Calculated properties

Crystal, Space group, Functional, Result
CoRuAlGe, F-43m, r2SCAN meta-GGA, nearest neighbours (Co–Al) 2.53 Å; nearest neighbours (Co–Ge) 2.53 Å; nearest neighbours (Ru–Al) 2.53 Å
trigonal Ac1 Co1 I1 O6, P312, r2SCAN meta-GGA, nearest neighbours (I–O) 1.89 Å; nearest neighbours (Co–O) 2.08 Å; nearest neighbours (Ac–O) 2.53 Å
Ti4CoNi, P4/mcc, r2SCAN meta-GGA, nearest neighbours (Ti–Co) 2.50 Å; nearest neighbours (Ni–Ni) 2.52 Å
monoclinic Ag6 Cu1 Pd2, C2/m, r2SCAN meta-GGA, nearest neighbours (Ag–Ag) 2.80 Å; nearest neighbours (Cu–Ag) 2.82 Å; nearest neighbours (Pd–Ag) 2.82 Å